Simulation summary

Within rev-vdW-DF2, the reaction MoO2Br2(g) + 3 SiCl4(g) + 8 H2(g) → MoSi2(s) + SiBr2(g) + 12 HCl(g) + 2 H2O(g) (remark: this method missed its lab check, putting depositions too far uphill) is found to have an electronic energy of reaction of 8.07 eV, a ΔrG at 200 °C, pi = 1 bar for every gas of 5.80 eV, a ΔrG at 300 °C, pi = 1 bar for every gas of 5.25 eV and a ΔrG at 400 °C, pi = 1 bar for every gas of 4.72 eV.
Within r2SCAN+rVV10, the reaction Hf(acac)3* + F* + Hacac(g) → Hf(acac)4* + HF(g) at a top Hf atom (originally bonded to 6 F; already out on the surface, 6.3 Å from its lattice site) on fluorinated monoclinic HfO2(-111), with 18.3 F per nm² (in a rebuilt form of the surface, 1.31 nm² cell) (remark: not checked against measurements; a state may be metastable; crowded by its periodic images; the surface has many rebuilt forms, and lower ones may exist; the surface is metastable, as it has a lower form) is found to have a reaction energy of ligand uptake of 0.69 eV.
A Ga atom occupying a Bi lattice site in BiSbTe3 [P2/m] (chemically ordered alloy) was studied in r2SCAN+rVV10 with HSE06 band edges (remark: an unsure finite-size correction; spin-orbit coupling matters here, and is left out; a charge may not be stable; a lower state may be missing; this method missed its lab check), where its transition level ε(1-/2-) measured from the VBM equals 0.42 eV and its transition level ε(1-/2-) measured down from the CBM equals 0.19 eV.
Mn migration by the interstitial mechanism in W2N [I41/amd] was studied in optB86b-vdW on r2SCAN geometries, where its local magnetic moment on Mn in the transition state equals 0 Bohr magnetons.
Within RPBE, O in an interstitial site at the (11-22) twin boundary of WC-structured TaN (one solute per 0.84 nm² of boundary area) (remark: not checked against measurements) is found to have a segregation energy at the most stable site, relative to an interstitial site in bulk TaN (negative = favourable) of -3.63 eV.
Ge on N's site in VN [P-6m2] (rich limits set by the pure elements or spontaneous vacancies, ignoring other compounds) was studied in RPBE on r2SCAN geometries (remark: not checked against measurements), where its defect formation energy of dissolved Ge, V-rich chemical potentials, bulk Ge reference equals 4.93 eV and its defect formation energy of dissolved Ge, N-rich chemical potentials, bulk Ge reference equals 6.88 eV.
Within G0W0@ωB97X-D3(BJ)//ωB97X-D3(BJ), gaseous MoOCl2 (name: dichlorooxomolybdenum) (remark: not checked against measurements) is found to have an EB of occupied level 13 (numbered from the HOMO, degenerate levels grouped) of 24.9 eV and an EB of occupied level 14 (numbered from the HOMO, degenerate levels grouped) of 29.2 eV.
Within RPBE//rev-vdW-DF2, the surface step N,N,N′,N′-tetramethylethylenediamine* → CH3N(CH2)CH2CH2N(CH3)CH3* + H* on Co/Si-terminated CoSi2(110) (tmeda: tetramethylethylenediamine) (remark: not checked against measurements) is found to have a ΔE_rxn (species adsorbed separately) of 0.26 eV.
Within r2SCAN with semicore states, an In atom (bonded to 6 O at 2.10 to 2.45 Å) in a-InGaO (In:Ga = 2:1) (defect-free, melt-quenched sample 7) (remark: such values missed their lab check, which had only other elements; a learned potential made the glass) is found to have a quadrupole coupling constant C_Q of ¹¹⁵In of 261 MHz.
Within r2SCAN on HSE06 geometries, a N–Ti defect pair (N_O–Ti_In) in cubic In2O3 (charge +1, spin 1/2, on the In site with 6 O at a mean 2.19 Å, about C1 symmetry, nucleus: In with 6 O at 2.11 to 2.27 Å, 4.18 Å from the atom with the most spin) (remark: this charge is never the stable one) is found to have an e²Qq/h of ¹¹⁵In of 133 MHz and a Voronoi atomic spin population ρ of 0.000 electrons.
A W atom occupying a Ge lattice site in quartz-type GeO2 (atoms exchanged with reservoirs of the pure elements) was studied in HSE06 (remark: a hybrid suits this metal reservoir poorly; not checked against measurements), where its formation energy with the Fermi level at midgap equals -0.63 eV.
Within r2SCAN+rVV10, layered hexagonal (held flat) GaN with Zn on 12.5% of the cation sites and Ge on 12.5% of the cation sites (stress-free, one quasi-random Ga36Zn6Ge6N48 cell) is found to have a CN_eff(N) of 3.5 and an average bond length of N of 1.938 angstrom.
Within rev-vdW-DF2, MoO* → Mo* + O* bond scission on Si-terminated Mo3Si (110) pre-covered with 14.8 Si nm⁻² (simulation cell of 1.35 nm² in the surface plane) (remark: the layer has a lower arrangement that the search missed; the barrier may be too high, as the path starts above the reactants' lowest state; the saddle has no imaginary mode on a rigid slab; a lower path, on which other bonds change too, may exist) is found to have a Mo–O distance in the transition state, breaking bond of 2.63 angstrom, a net Bader charge of the adsorbate at the transition state of -1.40 e and a ZPVE correction to the forward barrier height of -0.02 eV.
Within r2SCAN on HSE06 geometries, F on C's site next to Ti on Si's site in 4H-SiC [P63mc] (4H polytype, charge 0, spin 1/2, on the hexagonal site of Si and the quasi-cubic site of C, about Cs symmetry, nucleus: Si with 4 C at 1.87 to 1.90 Å, 3.25 Å from the atom with the most spin, mean of 2 alike) (remark: the isotropic part lacks core polarization) is found to have an isotropic HFCC of ²⁹Si of -8.74 MHz and a ²⁹Si anisotropic hyperfine parameter b (with A∥ = a + 2b) of -0.57 MHz.
Within r2SCAN on HSE06 geometries, a Ca–Ta defect pair (Ca_Hf–Ta_Hf) in monoclinic HfO2 (0 charge state, S = 1/2, symmetry close to C1) (remark: this charge is never the stable one) is found to have a combined contribution of all calcium atoms to the net spin magnetisation of 0.01 electrons, a combined contribution of all hafnium atoms to the net spin magnetisation of -0.02 electrons, a combined contribution of all oxygen atoms to the net spin magnetisation of 1.01 electrons and a combined contribution of all tantalum atoms to the net spin magnetisation of 0.00 electrons.
Within HSE06 on r2SCAN+rVV10 geometries, a bilayer of SnSSe (Se-Sn-S from the bottom) on GaSe in AbbA CaB stacking (sites lettered from the bottom, anions in capitals, strained to a common lattice) (remark: not checked against measurements) is found to have a calculated band gap of 1.31 eV.
the reaction Al(CH3CH(CH2)CH3)3Br* + ZrBr3* → Al(CH3CH(CH2)CH3)2Br* + Zr(CH3CH(CH2)CH3)Br3* on Al-terminated D023-ZrAl3(110) was studied in r2SCAN+rVV10//rev-vdW-DF2 (remark: this method puts whole depositions too far uphill), where its ΔE_rxn (species adsorbed separately) equals -1.06 eV.
Within HSE06, a Si atom (bonded to 2 Si at 2.33 to 2.36 Å and 2 Ge at 2.39 to 2.43 Å; 3.9 Å from the defect's centre; 4.9 Å into the Si0.5Ge0.5 from the interface) at a Si vacancy (charge -1; spin moment 1 μB; 7.7 Å into the Si0.5Ge0.5 from the interface) in a stack of Si0.5Ge0.5 grown pseudomorphically on Si(001) (remark: one small model of the interface) is found to have an IAO partial charge on Si in the ground state of 0.01 e.
The etch step Cl2(g) → Cl (on a further Br) + Cl (on a further Ge), with the surface's Ge-Br parted, which frees BrCl (the first reaction of Cl2 near the Ge-Ge back bond of (*Ge)3GeBr) on Ge(111) with every top Ge atom bearing a single Br (lateral cell area of 1.25 nm²) was studied in HSE06-D3(BJ)//r2SCAN+rVV10 (remark: r2SCAN+rVV10 missed its lab check on barriers; another bond may react more easily), where its energy barrier from the adsorbed state equals 2.58 eV, its apparent activation barrier relative to the separated reactants equals 2.39 eV, its reverse reaction barrier equals 2.86 eV and its overall barrier height, max(Ej − Ei) for state j after state i equals 2.58 eV.
Within r2SCAN+rVV10, the reaction H2(g) + CH3* → H* + CH4(g) (exchange with a surface group; the molecule's H atom bonds to the surface group's C atom, and the rest of the molecule stays on the surface) at a surface Al atom on otherwise clean AlSb(110) (a neighbouring Sb bears H, 1.61 nm² cell) is found to have a Bader atomic charge Q(C) of the reacting atom in the transition-state structure of -0.68 e.
Within LC-ωPBE-D3(BJ)/SMD//B3LYP-D4, the aqueous cleavage of the Si-N bond of SiCl(OH)2-NHSiH3 (a cluster model of nitride with leftover Cl) by water (helped by NH3) (associative pathway, 3 additional explicit waters, etchant concentration 1 mol/L) (remark: this method missed its lab check; the change with temperature is unreliable; ωB97M-V's Si-N barriers are far below those from measured etch rates) is found to have a log10 of the Eyring rate constant per bond (s⁻¹) at 80 °C and 1 M etchant of 2.0.
a shorted capacitor of polar (Pca21) Hf0.5Zr0.5O2 (001) on Ti-ended TiN(111) and under Ta-ended TaN(111) (8 cation planes thick, ordered alloy, rock-salt TiN and rock-salt TaN strained to fit the film, abrupt single-domain model, polarization counted from cubic fluorite, polarized away from the top interface, planes counted from the interface that the polarization points away from) was studied in r2SCAN+rVV10 (remark: not checked against measurements; an electrode reconstructed; the film became distorted at an interface), where its out-of-plane polar off-centering of cations relative to anions in cation plane 2 equals 0.25 angstrom, its out-of-plane polar off-centering of cations relative to anions in cation plane 3 equals 0.26 angstrom, its out-of-plane polar off-centering of cations relative to anions in cation plane 4 equals 0.26 angstrom, its out-of-plane polar off-centering of cations relative to anions in cation plane 5 equals 0.26 angstrom, its out-of-plane polar off-centering of cations relative to anions in cation plane 6 equals 0.26 angstrom and its out-of-plane polar off-centering of cations relative to anions in cation plane 7 equals 0.17 angstrom.
a shorted capacitor of polar (Pca21) Hf0.5Zr0.5O2 (111) between Ru(0001) electrodes (6 cation planes thick, ordered alloy, hcp Ru strained to fit the film, abrupt single-domain model, polarization counted from cubic fluorite, with W in place of the metal of the electrode's first plane at its top interface, polarized away from the top interface) was studied in TASK on r2SCAN+rVV10 geometries (remark: not checked against measurements), where its out-of-plane internal field E_int in the film (positive if parallel to the polarization) equals 3.7 MV/cm.
Within PBEsol on HSE06 geometries, a N–H defect pair (N_B–H_i) in h-BN [P63/mmc] (at the measured lattice, charge -2, spin 1/2, about C1 symmetry, nucleus: B with 3 N at 1.43 to 1.44 Å, 2.39 Å from the atom with the most spin) is found to have an isotropic ¹¹B hyperfine coupling constant of 28.7 MHz, a ¹¹B anisotropic hyperfine constant b (A∥ = a + 2b) of 5.36 MHz, a nuclear quadrupole coupling constant of ¹¹B of 3.77 MHz and a Voronoi atomic spin population ρ of 0.025 electrons.
amorphous WO3 with one added Ru atom (ensemble mean over amorphous models, lowest-energy site in each) was studied in r²SCAN (remark: not checked against measurements; a learned potential made the glass), where its transition level ε(4+/3+) measured from the VBM equals 1.29 eV and its transition level ε(3+/2+) measured from the VBM equals 1.95 eV.
An N atom (in C5H15N2Sn; bonded to 2 C and Sn) of the adsorbed product of the step O-H* + SnMe(NMe2)3 → O-SnMe(NMe2)2* + HNMe2 on hydroxylated wurtzite ZnO(0001), with 5.6 bridging OH per nm² (coverage 0.92 per nm²) was studied in HSE06 ΔSCF on r2SCAN+rVV10 geometries (remark: not checked against measurements; the slab has an unscreened polarization field; the product may have lower forms), where its core-level N 1s binding-energy shift (relative to N bonded to 2 C and Sn in gaseous SnMe(NMe2)3) equals -2.33 eV.
rock salt AlN with Mg on 12.5% of the cation sites and Ge on 12.5% of the cation sites (stress-free, one quasi-random Al36Mg6Ge6N48 cell) was studied in LDA (remark: the same calculation in r2SCAN+rVV10 missed its lab check), where its total energy relative to the wurtzite structure equals 218.6 meV per formula unit.
NH2NH on EtCp-precovered Ir(111) (1.2 EtCp/nm²) (simulation cell of 1.61 nm² in the surface plane) was studied in r2SCAN+rVV10//rev-vdW-DF2 (remark: the same calculation in rev-vdW-DF2 missed its lab check on clean surfaces), where its ΔEf [NH3(g)/H2(g) reference] equals 0.68 eV.
Within rev-vdW-DF2//r2SCAN+rVV10, the etch step (*O)SnF3 + H2O(g) → *OH + SnF3(OH)(g) (H2O breaking the last Sn-O back bond; once the site has reacted with 2 HF; Sn in place of the reacting Si atom; the site also has a dative bond to *OH) on α-cristobalite SiO2(101) with 4.9 single silanols per nm² (1.63 nm² cell) (remark: not checked against measurements) is found to have a reactant adsorption energy (negative if bound) of -0.98 eV and a reaction energy ΔE at the most favourable site found (isolated reactants to isolated products) of 0.90 eV.
Within r2SCAN on HSE06 geometries, Zn on Zr's site in monoclinic ZrO2 [P21/c] (charge -1, spin 1/2, about C1 symmetry, nucleus: Zr with 7 O at 2.02 to 2.33 Å, 4.67 Å from the atom with the most spin) (remark: this charge is never the stable one; the isotropic part is numerically unsure by about 3 MHz; the isotropic part lacks core polarization; in a test radical the isotropic part was over 25% off the all-electron value) is found to have a ⁹¹Zr Fermi contact term A_iso of -8.49 MHz.
Within PBEsol, the isolated Sn adatom on Pt(111) at an A step (square microfacet) is found to have a distance to the nearest Pt atom at the step's foot of 2.71 angstrom, a Bader atomic charge at the step foot of 0.82 e and an absolute value of the Hirshfeld magnetic moment at the step's foot of 0.00 Bohr magnetons.
Within r2SCAN on HSE06 geometries, an Y atom occupying a Zr lattice site in ZrSiO4 [I41/amd] (charge +1, spin 1, about C1 symmetry, nucleus: O with 1 Si at 1.60 Å, 1 Zr at 2.17 Å and 1 Y at 2.34 Å, 3.15 Å from the atom with the most spin) (remark: in a test radical the isotropic part was over 25% off the all-electron value) is found to have an isotropic part of the ¹⁷O hyperfine tensor of -3.83 MHz and an anisotropic ¹⁷O hyperfine coupling constant b (A∥ = a + 2b) of -7.09 MHz.